ωB97M-V//PBE0-D3(BJ) predicts that the gas-phase reaction Ru(cymene)(chd) → Ru(cyclo[C(CH3)CHCHC(CHCH3)CHCH])(chd) + CH3 (chd: 1,3-cyclohexadiene, cymene: p-cymene) (remark: not checked against measurements) has a reaction enthalpy ΔrH at T = 298 K of 334.9 kJ mol⁻¹.
PBE0-D3(BJ)//ωB97X-D3(BJ) predicts that the gas-phase DEA reaction C5F10O + e⁻ → CF3C(O)C(CF3)2⁻ + F (parent molecule: perfluoro(3-methyl-2-butanone)) (remark: not checked against measurements) has a 0 K thermochemical threshold energy of 0.25 eV.
PBEsol on rescaled r2SCAN geometries gives a freestanding nanowire (growth direction [100], diameter 0.46 nm) of Al3Ti (I4/mmm) (D022 structure, 4 atoms per repeat, as Al3Ti) (remark: not checked against measurements) an energy per atom relative to the bulk crystal at 0 K of 1.843 eV/atom and a surface excess energy based on nominal area at 0 K of 2.16 J m⁻².
HSE06-D3(BJ)//r2SCAN+rVV10 gives a neutral C atom on Si's site in clean Si(001)-2×1, strained by −3.0% in its plane (2.22 nm² cell) (remark: includes a rearrangement of the surface; its k-points omit Γ, so the gap may be too wide) a calculated gap of the thin slab with its surface states (with C in the third atomic layer (under a dimer row)) of 1.09 eV, a highest occupied level of the slab (with C in the third atomic layer (under a dimer row), relative to vacuum) of -5.44 eV, a lowest unoccupied level of the slab (with C in the third atomic layer (under a dimer row), relative to vacuum) of -4.35 eV, a calculated gap of the thin slab with its surface states (with C in the ninth atomic layer) of 1.06 eV, a highest occupied level of the slab (with C in the ninth atomic layer, relative to vacuum) of -5.44 eV and a lowest unoccupied level of the slab (with C in the ninth atomic layer, relative to vacuum) of -4.38 eV.